PET-OMat-S (machine-learned potential) predicts that tetragonal ordered In0.25Ga0.25Al0.5N (I-42m) ((001) biaxial strain, ε = +2.4%) (remark: without LO-TO splitting) has an ω_max(Γ) of 627 1/cm.

GGA-PBEsol gives monoclinic Tl2SnPbSe3 (Cm) (at the lattice parameters of Tl2SnPbS3) (remark: without LO-TO splitting) an ω_max(Γ) of 171 1/cm.

MACE-MPA-0 (machine-learned potential) predicts that V2Co3 (I4/mmm) (remark: without LO-TO splitting) has an ω_max(Γ) of 232 1/cm.

GGA-PBEsol predicts that SrCo2As2 (I4/mmm) (remark: without LO-TO splitting) has an ω_max(Γ) of 286 1/cm.